Computed values

InAl<sub>2</sub>SbAs<sub>2</sub> (P3m1, no. 156) by SCAN (remark: doubtful: it includes the strain energy of another functional's geometry) → heat of formation -0.36 eV/atom
Sc<sub>4</sub>In<sub>2</sub>AlN<sub>7</sub> (R3m, no. 160) by LDA (remark: doubtful: it includes the strain energy of another functional's geometry) → heat of formation -1.54 eV/atom
Ta2Ag (I4/mmm) by r2SCAN → heat of formation 0.18 eV/atom
Sr<sub>2</sub>Zn (I4/mcm, no. 140) by r2SCAN → heat of formation -0.09 eV/atom
K<sub>6</sub>H<sub>4</sub>IBr (C2/m, no. 12) by HSE06 → heat of formation -0.71 eV/atom
Hf<sub>8</sub>AlPb<sub>3</sub> (P422, no. 89) by r2SCAN → heat of formation -0.14 eV/atom
Pb<sub>2</sub>Hg<sub>2</sub>Zn<sub>3</sub>Te<sub>7</sub> (R3m, no. 160) by LDA (remark: doubtful: it includes the strain energy of another functional's geometry) → heat of formation -0.08 eV/atom
Nb<sub>3</sub>MoC<sub>2</sub>N<sub>2</sub> (Pmm2, no. 25) by r2SCAN+SOC (remark: doubtful: it includes the strain energy of another functional's geometry) → heat of formation -0.73 eV/atom
TiWN<sub>2</sub> (I4<sub>1</sub>/amd, no. 141) by SevenNet-l3i5 (machine-learned potential) → heat of formation -0.84 eV/atom
DyMn<sub>2</sub>O<sub>6</sub> (P-31m, no. 162) by PBEsol (remark: not the ground state) → heat of formation -2.18 eV/atom
La<sub>3</sub>Au<sub>3</sub>SbP<sub>2</sub>H<sub>3</sub> (R3, no. 146) by vdW-DF2 → heat of formation -0.73 eV/atom
Cu3Ni (I4/mmm) by HSE06 → heat of formation 0.07 eV/atom
In4SOTe4 (Imm2) by r2SCAN → heat of formation -0.54 eV/atom
baddeleyite-type TaNO by PBEsol → heat of formation -2.07 eV/atom
In<sub>6</sub>AlP<sub>5</sub>As<sub>2</sub> (R3m, no. 160) by HSE06 (remark: doubtful: it includes the strain energy of another functional's geometry) → heat of formation -0.38 eV/atom
K<sub>3</sub>InNb<sub>2</sub>O<sub>8</sub> (P-3m1, no. 164) by AM05 (remark: doubtful: it includes the strain energy of another functional's geometry) → heat of formation -2.28 eV/atom